Calculations on Y on Al's site next to a vacancy of O in alpha-Al2O3 (R-3c) (in its lowest form at each charge) with hybrid DFT (HSE06) (remark: not checked against measurements) yield a hydrostatic strain-induced shift in formation energy for charge state q = 0 at ΔV/V = -1.5% of 226 meV, a hydrostatic strain-induced shift in formation energy for charge state q = 0 at ΔV/V = +1.5% of -229 meV, a ΔE_form (-2% biaxial strain, (001) plane, q = 0) of 653 meV, a ΔE_form (+2% biaxial strain, (001) plane, q = 0) of -671 meV, a ΔE_form (-1% strain, uniaxial stress ∥ [100], q = 0, most stable orientation) of 108 meV and a ΔE_form (+1% strain, uniaxial stress ∥ [100], q = 0, most stable orientation) of -124 meV.
Calculations on the complex formed by germanium on the silicon site and fluorine on the carbon site in 4H-SiC (lowest formation energy configuration for each q) with hybrid DFT (HSE06) (remark: not checked against measurements) yield a hydrostatic strain-induced shift in formation energy for charge state q = 0 at ΔV/V = -1.5% of 182 meV, a hydrostatic strain-induced shift in formation energy for charge state q = 0 at ΔV/V = +1.5% of -185 meV, a ΔE_form (-2% biaxial strain, (001) plane, q = 0) of 98 meV, a ΔE_form (+2% biaxial strain, (001) plane, q = 0) of -258 meV, a ΔE_form (-1% strain, uniaxial stress ∥ [100], q = 0, most stable orientation) of -93 meV and a ΔE_form (+1% strain, uniaxial stress ∥ [100], q = 0, most stable orientation) of -106 meV.
Calculations on the complex formed by tin on the hafnium site and lutetium on the hafnium site in monoclinic HfO2 (P21/c) (lowest formation energy configuration for each q) with hybrid DFT (HSE06) (remark: the supercell may bias an open shell's anisotropy; not checked against measurements) yield a hydrostatic strain-induced shift in formation energy for charge state q = 0 at ΔV/V = -1.5% of 138 meV, a hydrostatic strain-induced shift in formation energy for charge state q = 0 at ΔV/V = +1.5% of -150 meV, a ΔE_form (-2% biaxial strain, (001) plane, q = 0) of 99 meV, a ΔE_form (+2% biaxial strain, (001) plane, q = 0) of -163 meV, a formation energy relative to the unstrained crystal at -1% strain under [100] uniaxial stress, defect charge 0 of 12 meV and a formation energy relative to the unstrained crystal at +1% strain under [100] uniaxial stress, defect charge 0 of -18 meV.
With hybrid DFT (HSE06), we obtain for the complex formed by an interstitial lithium atom and iron on the gallium site in wurtzite GaN (lowest formation energy configuration for each q) (remark: not checked against measurements) a hydrostatic strain-induced shift in formation energy for charge state q = 0 at ΔV/V = -1.5% of 135 meV, a hydrostatic strain-induced shift in formation energy for charge state q = 0 at ΔV/V = +1.5% of -132 meV, a ΔE_form (-2% biaxial strain, (001) plane, q = 0) of 258 meV, a ΔE_form (+2% biaxial strain, (001) plane, q = 0) of -268 meV, a ΔE_form (-1% strain, uniaxial stress ∥ [100], q = 0, most stable orientation) of 37 meV and a ΔE_form (+1% strain, uniaxial stress ∥ [100], q = 0, most stable orientation) of -59 meV.
With hybrid DFT (HSE06), we obtain for the complex formed by an interstitial chlorine atom and sulfur on a lattice site in diamond cubic Si (lowest formation energy configuration for each q) a hydrostatic strain-induced shift in formation energy for charge state q = 0 at ΔV/V = -1.5% of 188 meV, a hydrostatic strain-induced shift in formation energy for charge state q = 0 at ΔV/V = +1.5% of -187 meV, a strain-induced change in formation energy of the defect in charge state 0, most favourable orientation, (001) biaxial strain of -2% of 60 meV, a strain-induced change in formation energy of the defect in charge state 0, most favourable orientation, (001) biaxial strain of +2% of -443 meV, a ΔE_form (-1% strain, uniaxial stress ∥ [110], q = 0, most stable orientation) of -38 meV and a ΔE_form (+1% strain, uniaxial stress ∥ [110], q = 0, most stable orientation) of -164 meV.
Calculations on the complex formed by strontium on the zirconium site and nitrogen on the oxygen site in m-ZrO2 (lowest formation energy configuration for each q) with hybrid DFT (HSE06) (remark: not checked against measurements) yield a ΔE_f (q = +3, E_F = E_VBM) at a hydrostatic volume change ΔV/V_0 = -1.5% of 252 meV, a ΔE_f (q = +3, E_F = E_VBM) at a hydrostatic volume change ΔV/V_0 = +1.5% of -289 meV, a ΔE_form (-2% biaxial strain, (001) plane, q = +3, E_F at VBM) of 236 meV, a ΔE_form (+2% biaxial strain, (001) plane, q = +3, E_F at VBM) of -502 meV, a change in defect formation energy at -1% strain under uniaxial stress along [100], charge state +3, Fermi level at the VBM of 33 meV and a change in defect formation energy at +1% strain under uniaxial stress along [100], charge state +3, Fermi level at the VBM of -65 meV.
Calculations on the complex formed by a gallium-site vacancy and titanium on the gallium site in β-Ga2O3 (lowest formation energy configuration for each q) with hybrid DFT (HSE06) (remark: the supercell may bias an open shell's anisotropy; not checked against measurements) yield a hydrostatic strain-induced shift in formation energy for charge state q = 0 at ΔV/V = -1.5% of -62 meV, a hydrostatic strain-induced shift in formation energy for charge state q = 0 at ΔV/V = +1.5% of 46 meV, a ΔE_form (-2% biaxial strain, (001) plane, q = 0) of -323 meV, a ΔE_form (+2% biaxial strain, (001) plane, q = 0) of 315 meV, a formation energy relative to the unstrained crystal at -1% strain under [100] uniaxial stress, defect charge 0 of -12 meV and a formation energy relative to the unstrained crystal at +1% strain under [100] uniaxial stress, defect charge 0 of 14 meV.
Calculations on the complex formed by a silicon-site vacancy and carbon on the silicon site in beta-Si3N4 (lowest formation energy configuration for each q) with hybrid DFT (HSE06) (remark: the spin is unsure; the supercell may bias an open shell's anisotropy; not checked against measurements) yield a hydrostatic strain-induced shift in formation energy for charge state q = 0 at ΔV/V = -1.5% of -59 meV, a hydrostatic strain-induced shift in formation energy for charge state q = 0 at ΔV/V = +1.5% of 15 meV, a ΔE_form (-2% biaxial strain, (001) plane, q = 0) of -33 meV, a ΔE_form (+2% biaxial strain, (001) plane, q = 0) of -376 meV, a ΔE_form (-1% strain, uniaxial stress ∥ [100], q = 0, most stable orientation) of -145 meV and a ΔE_form (+1% strain, uniaxial stress ∥ [100], q = 0, most stable orientation) of -193 meV.
With hybrid DFT (HSE06), we obtain for As on Ge's site next to As on Ge's site in diamond-cubic Ge (Fd-3m) (in its lowest form at each charge) a hydrostatic strain-induced shift in formation energy for charge state q = 0 at ΔV/V = -1.5% of 35 meV, a hydrostatic strain-induced shift in formation energy for charge state q = 0 at ΔV/V = +1.5% of -37 meV, a strain-induced change in formation energy of the defect in charge state 0, most favourable orientation, (001) biaxial strain of -2% of 39 meV, a strain-induced change in formation energy of the defect in charge state 0, most favourable orientation, (001) biaxial strain of +2% of -84 meV, a ΔE_form (-1% strain, uniaxial stress ∥ [110], q = 0, most stable orientation) of -12 meV and a ΔE_form (+1% strain, uniaxial stress ∥ [110], q = 0, most stable orientation) of -43 meV.